Calculated properties

Formula	Symmetry	Case	Theory	Remark	Result
the reaction Rh(CH2CHCH2)* → Rh* + CH2CHCH2* on Al/Rh-terminated RhAl(110) precovered with 3.0 Cl per nm²	-	1.01 nm² cell	harmonic transition-state theory on RPBE//rev-vdW-DF2	DFT didn't follow the whole path	log₁₀(k_−1/s⁻¹), reverse step, per site with θ = 1 for each reacting adsorbate, T = 300 °C 5.3
polar o-HfO2 with 6.25% of the cations replaced by Sc and 1.56% of the O sites left vacant as compensation	-	(001) layer under equibiaxial strain of 0%, one Hf30Sc2O63 special quasi-random cell, domain-wall-free polarization reversal through the tetragonal phase	LDA	the same calculation in r2SCAN+rVV10 missed its lab check; real films switch at far lower fields	homogeneous-switching coercive field from the path's steepest slope, forward 15.1 MV/cm; Ec (intrinsic, max. path slope, backward) 14.6 MV/cm
Si(100)-(2×1) with the dangling bond of each dimer atom saturated by H	-	band of the Mo-Cl stretch of Cl bonded to Mo (one mode per cell) at the reacting site after the step Si-H* + MoOCl4 → Si-MoOCl3* + HCl, 1.2 nm² surface cell	PBEsol	the product may have lower forms	mean bond distance of the stretching bonds 2.273 angstrom
bare Pt(111)	-	O atom (bonded to H and C; donating an H bond to O) of intact adsorbed hexafluoroacetylacetone (enol), coverage 0.94 per nm²	RPBE ΔSCF on r2SCAN+rVV10 geometries	not checked against measurements	core-level O 1s binding-energy shift (relative to O bonded to H and C in gaseous Hhfac, after adding the adsorbate-free surface's work function) -2.70 eV
amorphous In-Ga-Zn-O (In:Ga:Zn = 1:2:1)	-	In atom (neighbours O at 2.11, 2.19, 2.19, 2.26, 2.29 and 2.35 Å; nearest metal Ga at 3.12 Å; 4.2 Å from the defect) at an O vacancy with one H 3.7 Å away (charge 0; as H on metal; the missing O was bonded to 1 In and 2 Ga; the metals nearest to the vacant site are In at 1.7 Å, Ga at 1.8 Å, In at 2.7 Å, Ga at 2.8 Å and Ga at 3.2 Å)	r²SCAN	a learned potential made the glass; it may ionize in a larger cell; this form is never the stable one in HSE06	s contribution to the local spin moment in the PAW sphere 0.005 electrons; atomic p spin population (PAW sphere) 0.002 electrons; d-projected spin population within the atomic PAW sphere 0.000 electrons
amorphous In-Ga-Zn oxide (In:Ga:Zn = 5:1:6)	-	In atom (with a share of the trapped electrons; neighbours O at 2.13, 2.27, 2.27, 2.28 and 2.37 Å; nearest metal Zn at 2.94 Å; 2.2 Å from the defect) at an O vacancy (charge 0; the missing O was bonded to 3 In; nearest metals In at 1.5 Å, In at 2.2 Å, In at 2.6 Å, In at 3.5 Å and Zn at 3.5 Å)	LAK ΔSCF on r2SCAN geometries	not checked against measurements; a learned potential made the glass; includes a lasting rearrangement of the glass	core-electron binding energy shift ΔCEBE of In 3d from the In mean in the defect-free film -0.12 eV
amorphous In-Ga-Zn-O (In:Ga:Zn = 2:3:1)	-	O atom (neighbours Ga at 1.79 Å (which has 4 O), In at 2.08 Å (5 O), In at 2.11 Å (6 O)), pristine, quenched model 8, 1 eV broadening, energies calibrated against the measured ZnO peak	r2SCAN with a full core hole	not checked against measurements; a learned potential made the glass	σ_peak (O K-edge absorption, 1st of 3 peaks) 1.18 Mb; oxygen K-edge photoabsorption cross section at peak 2 of 3 0.84 Mb; O K-edge absorption cross section at the 3rd of 3 peaks 0.59 Mb
amorphous Ni36Al54N10 (a-Ni36Al54N10)	-	prepared by the melt-quenching technique	PBEsol	a learned potential made the glass	mass density 4.86 g/cm3
wurtzite AlN	P63mc	Y on Al's site next to Zr on Al's site, charge +1, atom: N with 2 Al at 1.87 to 1.88 Å, 1 Zr at 2.03 Å and 1 Y at 2.19 Å, 2.0 Å from the defect	r2SCAN ΔSCF	such values missed their lab check	N 1s core-level shift relative to the perfect crystal 0.24 eV; initial-state component of the nitrogen 1s XPS chemical shift, referenced to the defect-free host 0.58 eV; ΔEB(N 1s) due to final-state effects (vs. the pristine host) -0.34 eV
interstitial oxygen close to the interface between HfO2 and GaN(0001)	-	5.4 Å into the GaN from interface 2, the N face, (000-1), of GaN against HfO2, bonded to 4 Ga at charge +2, bonded to 2 Ga + 1 N at charge 0	TASK	one site in one model; includes a wider rearrangement of the stack; the defect moves or rebonds away from this site; the same calculation in HSE06 missed its lab check	trap energy ET − EV for the +2/0 transition, with respect to the GaN valence band 1.04 eV
gaseous RuO(OH)	-	name: hydroxooxoruthenium	G0W0@ωB97X-D3(BJ)//ωB97X-D3(BJ)	not checked against measurements; a ground state's spin is unsure	BE of occupied level 7 (levels counted from the highest, degeneracies grouped) 14.3 eV; BE of occupied level 8 (levels counted from the highest, degeneracies grouped) 18.2 eV; BE of occupied level 9 (levels counted from the highest, degeneracies grouped) 28.8 eV; BE of occupied level 10 (levels counted from the highest, degeneracies grouped) 30.9 eV
SiO2 (silica)	P41212	tetragonal α-cristobalite, [100] shear on (010) planes, relaxed in all other stresses	RPBE	not checked against measurements; in r2SCAN an instability sets in before the peak; the crystal gives way abruptly	engineering shear strain at peak shear stress 56.9 %
protonolysis reaction IrCl(CO)3 + (CH3)3CNH2 → Ir((CH3)3CNH)(CO)3 + HCl in the gas phase	-	-	ωB97X-D3(BJ)	-	molar reaction entropy ΔrS at T = 298 K and p = 1 bar -32.6 J/(mol K); vibrational zero-point term in ΔrH -11.0 kJ/mol
short-circuited SrRuO3/PbTiO3/SrRuO3 (001) capacitor with a tetragonal P4mm film and RuO2-terminated electrodes	-	N = 17 cation planes, PbO-ended film, epitaxially strained cubic perovskite SrRuO3 electrodes, abrupt interfaces, one polar domain, 100% Ca on the outermost cation sites at the top interface	TASK on r2SCAN+rVV10 geometries	not checked against measurements; sensitive to spin; a band edge is near the Fermi level in r2SCAN+rVV10, so carriers may spill into the film; such voltages were far off in lab checks, mostly with the wrong sign	internal bias voltage at zero displacement field (top minus bottom electron barrier height) 0.06 V
cubic yttrium oxide	Ia-3	substitutional Ti on the Y site (Ti_Y), charge 0, spin 1/2, on the Y site with 6 O at a mean 2.28 Å, about S6 symmetry, nucleus: Y with 6 O at 2.25 to 2.32 Å, 3.46 Å from the atom with the most spin, mean of 6 alike	HSE06	-	Voronoi atomic spin population ρ 0.001 electrons; d-orbital spin population in the atom's PAW sphere 0.001 electrons
hydroxylated α-Al2O3(0001) slab carrying 15.3 bridging OH groups per square nanometer of surface	-	C atom (in a molecule with no bond to the surface; bonded to 2 C and 2 Co) of intact adsorbed dicobalt hexacarbonyl tert-butylacetylene, coverage 0.73 × 10¹⁴ cm⁻²	r2SCAN ΔSCF on r2SCAN+rVV10 geometries	not checked against measurements	core-level C 1s binding-energy shift (relative to C bonded to 2 C and 2 Co in gaseous CCTBA) -0.91 eV; initial-state part of the C 1s shift (relative to C bonded to 2 C and 2 Co in gaseous CCTBA) -0.24 eV; final-state (screening) part of the C 1s shift (relative to C bonded to 2 C and 2 Co in gaseous CCTBA) -0.67 eV
Co in fcc Rh (at the Σ3 (112)[1-10] STGB)	-	substituted for Rh, areal solute concentration 2.83 atoms/nm²	r2SCAN + Landauer transport	this method missed its lab check on pure metals' clean boundaries; the functionals differ widely on the added resistance; what a magnetic solute adds depends strongly on the functional; may not be converged	RA_doped − RA_clean 0.063 fΩ m²; resistance–area product (RA) 0.431 fΩ m²; electron reflection coefficient R (mean) 49.9 %; G/A (Landauer) 1.158 ×10¹⁵ S/m²
N in place of one Ta atom 0.6 Å below the N-terminated ε-TaN(10-11) surface	-	N relaxes off the site	rev-vdW-DF2	metastable, as the impurity lies over 1 eV lower away from the site	distance from the nitrogen atom to its nearest tantalum neighbor 2.12 angstrom
TaC	Fm-3m	in tension along [110], other stresses relaxed	r²SCAN	past the first instability in r2SCAN	[001] lateral strain at a longitudinal tensile strain of 25% -4.0 %; [001] lateral strain at a longitudinal tensile strain of 27.5% -4.2 %; [001] lateral strain at a longitudinal tensile strain of 30% -4.5 %; [001] lateral strain at a longitudinal tensile strain of 32.5% -4.7 %; [001] lateral strain at a longitudinal tensile strain of 35% -5.0 %; [001] lateral strain at a longitudinal tensile strain of 37.5% -5.2 %
ordered Mg0.75Cd0.25Te	P-43m	substitutional Gd on the Mg site (Gd_Mg), ordered alloy, elemental reference states for all atomic chemical potentials	HSE06	the guest's 4f shell is frozen; not checked against measurements	formation energy for EF in the middle of the band gap -0.68 eV; lowest-formation-energy charge state at midgap 1 e; formation energy E_f of the defect with charge +1 for a Fermi level at the top of the valence band -2.05 eV; formation energy E_f of the defect with charge -1 for a Fermi level at the top of the valence band 3.03 eV
Al3Pt2	P-3m1	free-standing (01-12) slab, 1.48 nm thick,, number of atomic layers: 21, T: 300 K, transport axis: [01-1-1]	RPBE on rescaled r2SCAN geometries	not checked against measurements	ballistic conductance per unit width for a Fermi level shift of -0.2 eV 6.20 G₀/nm; ballistic conductance per unit width for a Fermi level shift of -0.1 eV 6.35 G₀/nm; ballistic conductance per unit width for a Fermi level shift of +0.1 eV 5.19 G₀/nm; ballistic conductance per unit width for a Fermi level shift of +0.2 eV 4.26 G₀/nm
PSG with a cation fraction P/(P + Si) of 1/9 (model Si32P4O74)	-	reaction Si-O + CH3OH → Si-OCH3 + H-O of one molecule with one Si-O bond, for one representative 1.61 Å Si–O bond, attacked Si coordinated by 4 O, leaving O by 2 Si, Si–O–Si angle 132°	r2SCAN+rVV10	this method missed its lab check on reaction energies; the glass is a bond-switching model	energy of reaction from the separated gas molecule and glass, negative when energetically favored 0.64 eV
amorphous Ga-Zn oxide (Ga:Zn = 1:2)	-	O atom (bonded to 1 Ga and 2 Zn at 1.85 to 2.00 Å), defect-free, quenched sample 7	r²SCAN	such values missed their lab check; a learned potential made the glass	C_Q(¹⁷O) 4.32 MHz; EFG tensor asymmetry 0.50
oxygen vacancy near the Al2O3/Si(001) interface	-	bottom Si(001)/a-Al2O3 interface #2, 5.3 Å into the a-Al2O3, site bonded to 3 Al	HSE06	one site in one model; includes a wider rearrangement of the stack; not converged with the cell's size; a lower structure may be missing; this method missed its lab check; includes rebonding	total mass-weighted displacement, +2/0 15.2 amu^½ Å